First-principles data

At the r²SCAN+D3(BJ) level, neutral antisite Ti on the Pd sublattice (Ti_{Pd}) (site 3 of 3) in Ti2Pd3Te8Se2 (#156) (supercell of 45 atoms) shows a DOS near E_F (about ±0.4 eV) of 0.527 states/eV per atom.
At the WC level, Mn on the Ru site (Mn_{Ru}) (site 4 of 4) in Ru7Rh (#187) (dopant: Mn, 14.3%) shows a DOS near E_F (about ±0.4 eV) of 0.944 states/eV per atom.
According to HSE, a (10-10) surface slab of Mg5Bi (~8 Å thick ({11-20} of the parent hexagonal lattice)) has a DOS near E_F (about ±0.2 eV) of 0.352 states/eV per atom.
According to vdW-DF-C09, Pt2ZnGa2 (100) (#127) (film thickness 3.5 Å) (remark: doubtful: it includes the strain energy of another functional's geometry) has a surface energy per unit area of 1.86 J m⁻².
According to HSE, YMoN3 (100) (#40) (film thickness 3.7 Å) has a surface energy per unit area of 1.09 J m⁻².
At the GGA-PBEsol level, P substituting for In in delafossite AgInO2 (R-3m) (1 in 7) shows a substitutional energy of 0.65 eV.
At the r²SCAN level, Na2AuSb (Cmcm) shows a calculated max. energy gap near E_F of 0.503 eV and a calculated E_gap (HOMO-LUMO) of 0.503 eV.
According to HSE, IrCo3Ni2 (11-20) (#156) (film thickness 3.8 Å) (remark: doubtful: the run may have ended in a false, metastable or unconverged electronic or spin state) has a largest atomic spin magnetic moment of 2.270 μB.
According to GGA-PBEsol, a neutral Ga monovacancy (V_{Ga}) in PtPdAgGa (#99) (supercell of 32 atoms) has a DOS near E_F (about ±0.4 eV) of 0.277 states/eV per atom.
According to WC, Ge on the As site (Ge_{As}) in Sc3AsS2 (#12) (1/5 substitution) (remark: doubtful: it includes the strain energy of another functional's geometry) has a substitutional energy of 1.01 eV.
According to r²SCAN+SOC, the (101) surface of ScTi2Ga4 (I4/mmm) (12.5 Å film) (remark: doubtful: it includes the strain energy of another functional's geometry) has a surface energy per unit area of 1.52 J m⁻².
According to HSE, ordered Ga0.25Al0.75As (#8) has a calculated max. energy gap near E_F of 2.061 eV and a calculated E_gap (HOMO-LUMO) of 2.061 eV. When Ga0.25Al0.75As (alloy, F-43m) is measured, the band gap is 2.0 eV (300 K, indirect, Schottky barrier photoresponse).
At the r²SCAN level, NbRhAs2 (#62) shows a mean atomic volume of 16.3 Å^3/atom.
At the HSE12 level, Y2IrSi (010) (#38) (film thickness 4.1 Å) (remark: doubtful: it includes the strain energy of another functional's geometry) shows a surface energy per unit area of 1.38 J m⁻².
At the PBEsol+DMFT level, Pd3Ni (0001) (#194) (film thickness 6.6 Å) shows a largest lasting magnetic moment of any d shell in the paramagnetic regime of 0.924 μB and a largest unscreened (instantaneous) d-shell local moment of 1.047 μB.
According to vdW-DF-cx, the (100) surface of ZrCoSi (Pnma) (16.0 Å film) (remark: doubtful: it includes the strain energy of another functional's geometry) has a surface energy per unit area of 2.82 J m⁻².